| Compound | System | Method | Remark | Result |
|---|---|---|---|---|
| amorphous In-Ga-O with In:Ga = 2:1 | Ga atom (bonded to 4 O at 1.81 to 1.85 Å), quenched structure 6, no defects | LAK on r²SCAN geometries | such values missed their lab check; a learned potential made the glass; the sign means little, as η is near 1 | quadrupole coupling C_Q of ⁷¹Ga 12.1 MHz |
| amorphous InGaZnO_x (In/Ga/Zn molar ratio 2/3/1) | Ga atom (bonded to 5 O; 3.77 Å from the defect) at interstitial H (charge -1; as H on metal; nearest metals Zn at 1.7 Å, Zn at 2.0 Å, In at 2.4 Å, In at 2.8 Å and Ga at 3.6 Å) | DFT (r2SCAN) | such values missed their lab check; a learned potential made the glass; usually not the lowest form at this charge; includes a lasting rearrangement of the glass | quadrupole coupling C_Q of ⁷¹Ga -12.8 MHz; field-gradient asymmetry η 0.20 |
| amorphous In-Ga-Zn oxide (In:Ga:Zn = 1:3:2) | Ga atom (bonded to 4 O at 1.84 to 1.88 Å), defect-free, quenched sample 8 | LAK on r²SCAN geometries | such values missed their lab check; a learned potential made the glass | quadrupole coupling C_Q of ⁷¹Ga 18.4 MHz |
| amorphous In-Ga-O with In:Ga = 1:5 | Ga atom (bonded to 5 O; 3.06 Å from the defect) at interstitial H (charge -1; as a hydroxyl; nearest metals Ga at 2.2 Å, In at 2.6 Å, Ga at 2.8 Å, Ga at 2.8 Å and Ga at 3.1 Å) | HSE06 on r²SCAN geometries | such values missed their lab check; a learned potential made the glass; metals trap two of the electrons, and in HSE06 such forms are almost never as stable as charge +1; includes a lasting rearrangement of the glass | quadrupole coupling C_Q of ⁷¹Ga -14.5 MHz |
| amorphous Ga-Zn-O with Ga:Zn = 1:1 | Ga atom (bonded to 4 O; 3.88 Å from the defect) at an O vacancy (charge 0; the missing O was bonded to 3 Ga; nearest metals Ga at 1.6 Å, Ga at 1.7 Å, Ga at 2.4 Å, Zn at 3.0 Å and Zn at 3.4 Å) | HSE06 on r²SCAN geometries | such values missed their lab check; a learned potential made the glass | quadrupole coupling C_Q of ⁷¹Ga 23.3 MHz |
| InGaZnO₄ in a low-density amorphous state at 5.24 g/cm³ | Ga atom (bonded to 5 O; 3.65 Å from the defect) at an O vacancy with one H 2.5 Å away (charge -1; as H on metal; the missing O was bonded to 2 In and 2 Zn; the metals nearest to the vacant site are In at 1.7 Å, Zn at 1.8 Å, In at 2.1 Å, Zn at 2.3 Å and Ga at 3.4 Å) | DFT (r2SCAN) | such values missed their lab check; a learned potential made the glass; it may ionize in a larger cell; metals trap two of the electrons, and in HSE06 such forms are almost never as stable as charge +1 | quadrupole coupling C_Q of ⁷¹Ga 20.3 MHz; field-gradient asymmetry η 0.40 |
| amorphous In-Ga-Zn oxide (In:Ga:Zn = 1:2:1) | Ga atom (bonded to 4 O; 2.24 Å from the defect) at interstitial H (charge -1; as a hydroxyl; nearest metals Zn at 2.2 Å, Ga at 2.2 Å, In at 2.7 Å, Zn at 2.8 Å and Ga at 3.1 Å) | HSE06 on r²SCAN geometries | such values missed their lab check; a learned potential made the glass; metals trap two of the electrons, and in HSE06 such forms are almost never as stable as charge +1 | quadrupole coupling C_Q of ⁷¹Ga -20.2 MHz |
| amorphous InGaZnO_x (In/Ga/Zn molar ratio 2/1/3) | Ga atom (bonded to 4 O; 3.39 Å from the defect) at interstitial H (charge +1; as a hydroxyl; nearest metals Zn at 2.4 Å, In at 2.7 Å, In at 2.7 Å, Zn at 2.9 Å and Zn at 3.0 Å) | HSE06 on r²SCAN geometries | such values missed their lab check; a learned potential made the glass | quadrupole coupling C_Q of ⁷¹Ga -10.4 MHz |
| amorphous InGaZnO_x (In/Ga/Zn molar ratio 1/3/6) | Ga atom (bonded to 4 O at 1.77 to 1.89 Å), quenched structure 6, no defects | LAK on r²SCAN geometries | such values missed their lab check; a learned potential made the glass | quadrupole coupling C_Q of ⁷¹Ga -19.4 MHz |
| amorphous In-Ga-O with In:Ga = 1:2 | Ga atom (bonded to 4 O at 1.84 to 1.90 Å), quenched structure 6, no defects | LAK on r²SCAN geometries | such values missed their lab check; a learned potential made the glass | quadrupole coupling C_Q of ⁷¹Ga 12.8 MHz |
| amorphous In-Ga-O with In:Ga = 1:1 | Ga atom (bonded to 4 O; to 5 O without the defect; 2.42 Å from the defect) at an O vacancy holding one H (charge +1; as H on metal; the missing O was bonded to 3 In and 1 Ga; nearest metals In at 2.0 Å, In at 2.1 Å, Ga at 2.4 Å, In at 2.6 Å and In at 3.8 Å) | HSE06 on r²SCAN geometries | such values missed their lab check; a learned potential made the glass | quadrupole coupling C_Q of ⁷¹Ga 27.9 MHz |
| am-Ga₂O₃ | Ga atom (bonded to 5 O; 2.76 Å from the defect) at interstitial H (charge -1; as a hydroxyl; nearest metals Ga at 2.4 Å, Ga at 2.5 Å, Ga at 2.8 Å, Ga at 3.0 Å and Ga at 3.0 Å) | HSE06 on r²SCAN geometries | such values missed their lab check; a learned potential made the glass; metals trap two of the electrons; includes a lasting rearrangement of the glass | quadrupole coupling C_Q of ⁷¹Ga -7.0 MHz |
| amorphous Ga-Zn-O with Ga:Zn = 5:1 | Ga atom (bonded to 4 O at 1.83 to 1.87 Å) (the 2nd highest in coupling of 3 such), quenched structure 4, no defects | r²SCAN with semicore states | such values missed their lab check; a learned potential made the glass | quadrupole coupling C_Q of ⁷¹Ga 13.8 MHz |
| amorphous InGaZnO_x (In/Ga/Zn molar ratio 4/1/1) | Ga atom (bonded to 4 O; 2.56 Å from the defect) at an O vacancy (charge 0; the missing O was bonded to 2 In and 1 Ga; nearest metals In at 1.3 Å, In at 1.9 Å, Ga at 2.6 Å, Zn at 3.1 Å and In at 3.9 Å) | DFT (r2SCAN) | such values missed their lab check; a learned potential made the glass | quadrupole coupling C_Q of ⁷¹Ga 28.2 MHz; field-gradient asymmetry η 0.52 |
| amorphous In-Ga-Zn oxide (In:Ga:Zn = 3:1:1) | Ga atom (neighbours O at 1.87, 1.96, 2.03 and 2.04 Å; H at 1.58 Å; nearest metal Zn at 2.93 Å; 1.58 Å from the defect) at an O vacancy holding two H (charge +2; as one H on metal and a hydroxyl; the missing O was bonded to 1 In and 2 Ga; nearest metals Ga at 1.9 Å, Ga at 2.2 Å, In at 2.8 Å, In at 3.4 Å and In at 3.5 Å) | LAK on r²SCAN geometries | such values missed their lab check; a learned potential made the glass | quadrupole coupling C_Q of ⁷¹Ga -29.3 MHz; field-gradient asymmetry η 0.38 |
| amorphous InGaZnO_x (In/Ga/Zn molar ratio 1/4/1) | Ga atom (bonded to 4 O; 2.61 Å from the defect) at an O vacancy (charge +2; the missing O was bonded to 2 Ga and 1 Zn; nearest metals Zn at 2.0 Å, Ga at 2.3 Å, Ga at 2.6 Å, In at 3.0 Å and Ga at 3.7 Å) | LAK on r²SCAN geometries | such values missed their lab check; a learned potential made the glass; includes a lasting rearrangement of the glass | quadrupole coupling C_Q of ⁷¹Ga 23.4 MHz |
| amorphous Ga-Zn-O with Ga:Zn = 1:2 | Ga atom (bonded to 4 O at 1.81 to 1.90 Å), quenched structure 4, no defects | r²SCAN with semicore states | such values missed their lab check; a learned potential made the glass | quadrupole coupling C_Q of ⁷¹Ga 20.3 MHz |
| amorphous In-Ga oxide (In:Ga = 3:1) | Ga atom (bonded to 5 O; 2.88 Å from the defect) at interstitial H (charge -1; as H on metal; nearest metals Ga at 1.7 Å, In at 2.3 Å, Ga at 2.9 Å, Ga at 3.2 Å and In at 3.3 Å) | HSE06 on r²SCAN geometries | such values missed their lab check; a learned potential made the glass; usually not the lowest form at this charge; the sign means little, as η is near 1 | quadrupole coupling C_Q of ⁷¹Ga -12.2 MHz |
| amorphous Ga-Zn-O with Ga:Zn = 1:5 | Ga atom (bonded to 4 O; 3.77 Å from the defect) at interstitial H (charge -1; as H on metal; nearest metals Zn at 1.5 Å, Zn at 2.0 Å, Zn at 2.7 Å, Zn at 2.8 Å and Zn at 3.0 Å) | DFT (r2SCAN) | such values missed their lab check; a learned potential made the glass; usually not the lowest form at this charge | quadrupole coupling C_Q of ⁷¹Ga 11.7 MHz; field-gradient asymmetry η 0.34 |
| amorphous InGaZnO_x (In/Ga/Zn molar ratio 1/1/2) | Ga atom (bonded to 4 O; 3.16 Å from the defect) at an O vacancy holding one H (charge +1; as H on metal; the missing O was bonded to 1 In and 2 Zn; nearest metals Zn at 1.9 Å, Zn at 1.9 Å, In at 2.8 Å, Ga at 3.2 Å and Ga at 3.4 Å) | HSE06 on r²SCAN geometries | such values missed their lab check; a learned potential made the glass | quadrupole coupling C_Q of ⁷¹Ga 32.0 MHz |
| amorphous Ga-Zn-O with Ga:Zn = 2:1 | Ga atom (bonded to 5 O; 3.95 Å from the defect) at an O vacancy (charge 0; the missing O was bonded to 2 Ga and 1 Zn; nearest metals Ga at 1.5 Å, Ga at 1.6 Å, Zn at 1.6 Å, Zn at 3.7 Å and Ga at 3.8 Å) | HSE06 on r²SCAN geometries | such values missed their lab check; a learned potential made the glass | quadrupole coupling C_Q of ⁷¹Ga -20.7 MHz |
| amorphous In-Ga-Zn oxide (In:Ga:Zn = 10:1:1) | Ga atom (bonded to 4 O; 3.79 Å from the defect) at an O vacancy with one H 2.5 Å away (charge -1; as H on metal; the missing O was bonded to 2 In and 1 Ga; the metals nearest to the vacant site are In at 1.4 Å, Ga at 1.6 Å, In at 2.2 Å, In at 3.2 Å and In at 3.5 Å) | LAK on r²SCAN geometries | such values missed their lab check; a learned potential made the glass; metals trap two of the electrons, and in HSE06 such forms are almost never as stable as charge +1 | quadrupole coupling C_Q of ⁷¹Ga 20.0 MHz |